Simulation summary

At the AMSET without the carriers' screening of phonons (r2SCAN's bands fitted to HSE06's, with spin-orbit coupling) level, Bi2OSe2 [P4/nmm] shows a Fröhlich scattering fraction for holes in the impurity-free crystal at room temperature of 95 %, an AMSET p-type PF_best/PF_worst at room temperature and the optimal doping for the best axis of 1000, a (S²σ)_max for hole doping along the highest-PF axis (AMSET, T = 300 K) of 22.3 μW/(cm K²), a σ (p = 10¹⁹ cm⁻³, 300 K, AMSET) of 196 S/cm and a μ_h (p = 10¹⁹ cm⁻³, 300 K, AMSET) of 122 cm²/(V s).
According to DFT (r2SCAN), the potassium silver iodide K5AgI4 [I4/mmm] (temperature: 300, carriers: holes, doping: 19) has a Fröhlich scattering fraction for holes in the impurity-free crystal at room temperature of 89 %, a hole POP scattering rate at room temperature (undoped crystal) of 442.8 per ps, a deformation potential E_def of the valence band of 0.9 eV and an AMSET input high-frequency relative permittivity of 3.2.